DFT results

| Crystal | Symmetry | Case | Theory | Remark | Result |
|---|---|---|---|---|---|
| Mo4S4SeTe3 | No. 8 | neutral antisite tellurium on the molybdenum sublattice (next to 4 S and 2 Te), cell size N_atoms = 24 | r2SCAN+D3(BJ) | - | average outward relaxation of the first-neighbor shell around the defect 0.198 Å; maximum atomic displacement in the host lattice 0.386 Å |
| Ag2SbAlS4 | No. 1 | neutral sulfur vacancy (site 4 of 4), cell size N_atoms = 32 | DFT-PBEsol | - | average outward relaxation of the first-neighbor shell around the defect -0.619 Å; maximum atomic displacement in the host lattice 1.236 Å |
| W2Mo3S5Se5 | No. 8 | neutral selenium vacancy (site 5 of 5), cell size N_atoms = 30 | r2SCAN+D3(BJ) | - | average outward relaxation of the first-neighbor shell around the defect -0.023 Å; maximum atomic displacement in the host lattice 0.145 Å |
| Mn5B3 | No. 69 | neutral boron vacancy (10-fold site), cell size N_atoms = 32 | DFT-r2SCAN | - | average outward relaxation of the first-neighbor shell around the defect 0.017 Å; maximum atomic displacement in the host lattice 0.073 Å |
| Ba2Au3Sn4Ge | No. 115 | neutral antisite tin on the gold sublattice (5-fold site), cell size N_atoms = 30 | DFT-r2SCAN | - | average outward relaxation of the first-neighbor shell around the defect 0.152 Å; maximum atomic displacement in the host lattice 0.231 Å |
| Nb2Pd9Sb | No. 123 | neutral palladium vacancy (site 2 of 4), cell size N_atoms = 24 | DFT-r2SCAN | - | average outward relaxation of the first-neighbor shell around the defect -0.039 Å; maximum atomic displacement in the host lattice 0.074 Å |
| ZrSSe | No. 31 | neutral selenium vacancy (site 2 of 2), cell size N_atoms = 24 | r2SCAN+D3(BJ) | - | average outward relaxation of the first-neighbor shell around the defect 0.063 Å; maximum atomic displacement in the host lattice 0.123 Å |
| Sc4Ir2In | No. 166 | neutral indium vacancy, cell size N_atoms = 49 | DFT-r2SCAN | - | average outward relaxation of the first-neighbor shell around the defect -0.073 Å; maximum atomic displacement in the host lattice 0.362 Å |
| Hf5VC2N4 | No. 156 | neutral antisite hafnium on the vanadium sublattice, cell size N_atoms = 48 | DFT-r2SCAN | - | average outward relaxation of the first-neighbor shell around the defect 0.051 Å |
| Sn5Ge5Si6 | No. 1 | neutral antisite tin on the germanium sublattice (site 1 of 5), cell size N_atoms = 32 | DFT-r2SCAN | - | average outward relaxation of the first-neighbor shell around the defect 0.119 Å; maximum atomic displacement in the host lattice 0.162 Å |
| BaSr2Ti3O9 | No. 123 | neutral oxygen vacancy (site 4 of 4), cell size N_atoms = 30 | DFT-r2SCAN | doubtful: the cell's symmetry or starting geometry may have kept it from a lower structure | average outward relaxation of the first-neighbor shell around the defect 0.155 Å; maximum atomic displacement in the host lattice 0.155 Å |
| Sn2Ge2S3Se5 | No. 156 | neutral germanium vacancy (next to 6 Se), cell size N_atoms = 36 | r2SCAN+D3(BJ) | - | average outward relaxation of the first-neighbor shell around the defect -0.022 Å; maximum atomic displacement in the host lattice 0.927 Å |
| La2Au3ZnGa4 | No. 115 | neutral antisite lanthanum on the gallium sublattice (site 3 of 3), cell size N_atoms = 30 | DFT-r2SCAN | - | average outward relaxation of the first-neighbor shell around the defect 0.357 Å; maximum atomic displacement in the host lattice 0.513 Å |
| Nb3V2C2N3 | No. 156 | neutral carbon vacancy (next to 3 Nb and 3 V), cell size N_atoms = 40 | DFT-r2SCAN | - | average outward relaxation of the first-neighbor shell around the defect 0.059 Å; maximum atomic displacement in the host lattice 0.120 Å |
| TiMnIrSn | No. 216 | neutral antisite iridium on the manganese sublattice, cell size N_atoms = 32 | DFT-r2SCAN | - | average outward relaxation of the first-neighbor shell around the defect 0.025 Å; maximum atomic displacement in the host lattice 0.029 Å |
| Ba8RhAu4 | No. 166 | neutral antisite rhodium on the gold sublattice (site 1 of 2), cell size N_atoms = 26 | DFT-r2SCAN | - | average outward relaxation of the first-neighbor shell around the defect -0.210 Å; maximum atomic displacement in the host lattice 0.210 Å |
| K3GeSe3 | No. 12 | neutral selenium vacancy (7-fold site), cell size N_atoms = 28 | DFT-r2SCAN | - | average outward relaxation of the first-neighbor shell around the defect -0.351 Å; maximum atomic displacement in the host lattice 0.352 Å |
| Ag2HgBr2I2 | No. 3 | neutral silver vacancy (site 1 of 2), cell size N_atoms = 28 | DFT-PBEsol | - | average outward relaxation of the first-neighbor shell around the defect -0.183 Å; maximum atomic displacement in the host lattice 0.251 Å |
| Mg3Cd3S2Te4 | P1 | neutral Te-on-Cd antisite (site 1 of 3), 36-atom cell | DFT-r2SCAN | - | average outward relaxation of the first-neighbor shell around the defect 0.177 Å; maximum atomic displacement in the host lattice 0.347 Å |
| TiWMoAl | No. 216 | neutral tungsten vacancy, cell size N_atoms = 32 | DFT-r2SCAN | - | average outward relaxation of the first-neighbor shell around the defect -0.035 Å; maximum atomic displacement in the host lattice 0.134 Å |
| Sn3Ge2Se10 | No. 164 | neutral selenium vacancy (site 1 of 5), cell size N_atoms = 45 | rVV10 | - | average outward relaxation of the first-neighbor shell around the defect 0.148 Å; maximum atomic displacement in the host lattice 0.149 Å |
| LaRh2PtB | No. 123 | neutral platinum vacancy, cell size N_atoms = 30 | DFT-r2SCAN | - | average outward relaxation of the first-neighbor shell around the defect -0.172 Å; maximum atomic displacement in the host lattice 0.190 Å |
| Ca2Pt3Sb | No. 166 | neutral antisite antimony on the calcium sublattice, cell size N_atoms = 24 | DFT-r2SCAN | - | average outward relaxation of the first-neighbor shell around the defect 0.017 Å; maximum atomic displacement in the host lattice 0.566 Å |
| Rh5Ni2 | I4/mmm | neutral Rh vacancy (site 3 of 3), 35-atom cell | DFT-PBEsol | - | average outward relaxation of the first-neighbor shell around the defect -0.034 Å; maximum atomic displacement in the host lattice 0.045 Å |
| Rh5NiIn6 | No. 10 | neutral rhodium vacancy (site 2 of 3), cell size N_atoms = 24 | DFT-r2SCAN | - | average outward relaxation of the first-neighbor shell around the defect -0.020 Å; maximum atomic displacement in the host lattice 0.071 Å |
| AuTeH | No. 2 | neutral gold vacancy (2-fold site), cell size N_atoms = 36 | rVV10 | - | average outward relaxation of the first-neighbor shell around the defect -0.527 Å; maximum atomic displacement in the host lattice 0.538 Å |
| La2CdZnAs2O2 | No. 115 | neutral arsenic vacancy, cell size N_atoms = 32 | DFT-r2SCAN | - | average outward relaxation of the first-neighbor shell around the defect -0.208 Å; maximum atomic displacement in the host lattice 0.649 Å |
| Nb7Ru | No. 139 | neutral niobium vacancy (site 1 of 3), cell size N_atoms = 32 | DFT-r2SCAN | - | average outward relaxation of the first-neighbor shell around the defect -0.054 Å; maximum atomic displacement in the host lattice 0.056 Å |
| CaY2ZrAs4 | No. 10 | neutral calcium vacancy, cell size N_atoms = 32 | DFT-r2SCAN | - | average outward relaxation of the first-neighbor shell around the defect -0.048 Å; maximum atomic displacement in the host lattice 0.073 Å |
| Ca2Ir3Si | R-3m | neutral Ir-on-Si antisite, 24-atom cell | DFT-r2SCAN | - | average outward relaxation of the first-neighbor shell around the defect 0.083 Å; maximum atomic displacement in the host lattice 0.102 Å |
| HfSnPt2S8 | No. 1 | neutral antisite sulfur on the platinum sublattice (site 2 of 2), cell size N_atoms = 24 | r2SCAN+D3(BJ) | - | average outward relaxation of the first-neighbor shell around the defect 0.081 Å; maximum atomic displacement in the host lattice 0.174 Å |
| HfIrRhNi | Pmmm | neutral Ni-on-Ir antisite, 32-atom cell | DFT-r2SCAN | - | average outward relaxation of the first-neighbor shell around the defect -0.019 Å; maximum atomic displacement in the host lattice 0.041 Å |